Computed values

Cu3PSe4 (010) on a Cu2ZnSiS4 (010) substrate by r2SCAN+rVV10 → ideal work of separation 0.797 J m⁻², closest atomic contact across the interface 2.27 angstrom, interface dipole 0.180 eV
Fm-3m SrTe(100) on R-3c GaBO3(10-11), fit 2 by r2SCAN+rVV10 with HSE06 band edges → valence band discontinuity ΔE_v (positive if higher in SrTe) 3.67 eV, conduction band discontinuity ΔE_c (positive if higher in SrTe) -0.445 eV
La2Zr2O7 (110) with a LiBr (110) overlayer by r2SCAN+rVV10 with HSE06 band edges → valence band discontinuity ΔE_v (positive if higher in LiBr) -0.0125 eV, conduction band discontinuity ΔE_c (positive if higher in LiBr) 0.574 eV
In0.6875Ga0.3125As0.8125P0.1875/InxAl1−xP (x = 0.625) heterojunction, (001) orientation, at the in-plane lattice constant of InP by HSE06 with spin–orbit coupling → conduction band discontinuity ΔE_c (positive if higher in In0.625Al0.375P) 0.826 eV, valence band discontinuity ΔE_v (positive if higher in In0.6875Ga0.3125As0.8125P0.1875) 0.451 eV, computed E_g(In0.6875Ga0.3125As0.8125P0.1875) 0.660 eV, computed E_g(In0.625Al0.375P) 1.94 eV
PbTixGe1−xO3 (x = 0.25)/NaSbO3 heterojunction, (001) orientation, at the in-plane lattice constant of NaNbO3 by a dielectric-dependent hybrid with spin–orbit coupling → valence band discontinuity ΔE_v (positive if higher in PbTi0.25Ge0.75O3) 1.77 eV, computed E_g(PbTi0.25Ge0.75O3) 2.70 eV, computed E_g(NaSbO3) 3.48 eV
ThP (100) contact to Ge (110), coincidence cell 2 by r2SCAN+rVV10 with HSE06 band edges (remark: this method failed a lab check: a barrier's change between two metals on one substrate) → Schottky barrier to the conduction band 0.909 eV, Schottky barrier to the valence band -0.238 eV
β-W (100) on an AlN (10-10) substrate by r2SCAN+rVV10 → closest atomic contact across the interface 2.08 angstrom, interface dipole 1.36 eV
Ru (0001) on a cubic GaN (110) substrate by r2SCAN+rVV10 (remark: this method failed a lab check: work of separation) → ideal work of separation 2.43 J m⁻²
R-3 ZnSnF6(11-20) on P42/mnm MgF2(100) by r2SCAN+rVV10 → ideal work of separation 0.909 J m⁻², closest atomic contact across the interface 1.97 angstrom, interface dipole 0.557 eV
In (101) in contact with ZrO2 (100) (polar orthorhombic hafnia type) by r2SCAN+rVV10 with HSE06 band edges → Schottky barrier to the conduction band 1.33 eV
LuNbO4 (110) with a NaF (100) overlayer, coincidence cell 3 by r2SCAN+rVV10 with HSE06 band edges → valence band discontinuity ΔE_v (positive if higher in NaF) -2.33 eV, conduction band discontinuity ΔE_c (positive if higher in NaF) 1.30 eV
Ta3N5 (001) on a rhombohedral GeTe (11-20) substrate by r2SCAN+rVV10 → ideal work of separation 0.919 J m⁻², closest atomic contact across the interface 1.99 angstrom, interface dipole -1.07 eV